First-principles data

Calculations on the reaction CHCHCCH* → CHCCHC* + H* on Ru(10-15) with harmonic transition-state theory on RPBE//rev-vdW-DF2 yield a log10 of the rate constant of the forward reaction in s⁻¹ at 200 °C of 10.7, a log10 of the rate constant of the forward reaction in s⁻¹ at 300 °C of 11.1, a log10 of the rate constant of the forward reaction in s⁻¹ at 400 °C of 11.5 and a log10 of the reverse reaction rate per site in s⁻¹ at unit coverages and 300 °C of 8.4.

With harmonic transition-state theory on RPBE//rev-vdW-DF2, we obtain for the surface dissociation step H2(ad) → 2 H(ad) on molybdenum(110) with a pre-existing fluorine coverage of 7.1 atoms per nm² (surface cell area 1.12 nm²) (remark: the layer rearranges into a higher form than its reference, and a lower one may exist; the saddle has no imaginary mode on a rigid slab; the saddle is mainly another motion than the bond's breaking; the reactant is unbound in this method, so this means little) a log10 of the rate constant of the forward reaction in s⁻¹ at 200 °C of 11.1, a log10 of the rate constant of the forward reaction in s⁻¹ at 300 °C of 11.5 and a log10 of the rate constant of the forward reaction in s⁻¹ at 400 °C of 11.7.